Calculated properties

Q: What does HSE06 give for β-Zn2V2O7 (C2/m)?
A: The calculated least direct gap is 3.74 eV.

Task: estimate the r2SCAN result for Be2PN3 (No. 36).
Answer: depth of the self-trapped hole's level 1.37 eV and hole self-trapping energy 0.08 eV

Task: estimate the r2SCAN result for BaPdBi (No. 62).
Answer: shear modulus 21 GPa and Young's modulus 54 GPa

Task: estimate the r2SCAN result for the CsCl-type RhBe (210) surface.
Answer: surface energy 2.54 J/m²